Calculated properties

Crystal & Symmetry & System & Functional & Average DOS within approximately ±0.2 eV of the Fermi level [states/eV per atom] & Strain energy E$_s$ [meV/atom] & Average in-plane stress (tensile positive) [GPa] \\
\hline
GeSi$_7$ & R$\bar{3}$m & (0001) in-plane biaxial strain of +0.8% & r2SCAN & 0.418 & 1.427 & 1.363 \\